ruthenium monoaluminide (RuAl) in Pm-3m, vacancy-mediated La diffusion, starting from La on Ru's site and a vacancy of Ru, whose lowest pair has La moved to Al's site; optB86b-vdW on r²SCAN geometries (remark: the same calculation in r2SCAN missed its lab check; an upper bound); activation energy for diffusion with a frozen-in vacancy concentration 1.86 eV
rhodium aluminide (RhAl) in Pm-3m, vacancy-mediated Ge diffusion, on Rh's site, paired with a vacancy of Rh; RPBE on r²SCAN geometries (remark: the same calculation in r2SCAN missed its lab check; an upper bound); activation energy for diffusion with a frozen-in vacancy concentration 2.93 eV